First-principles data

DFT-HSE06 gives Nd2TeS2 (No. 164) (remark: 4f levels left out) a computed minimum direct energy gap of 2.75 eV.
r²SCANh predicts that AgCuSiS3 (No. 4) has a computed minimum direct energy gap of 2.66 eV, a mass per unit volume of 4.23 g/cc and an E_compound − E_competing phases of 11 meV/atom.
r²SCAN+U predicts that Rb2Na4O3 (No. 164) has a computed minimum direct energy gap of 1.07 eV.
DFT-r2SCAN predicts that cubic K2Sn2O3 has a computed minimum direct energy gap of 1.54 eV.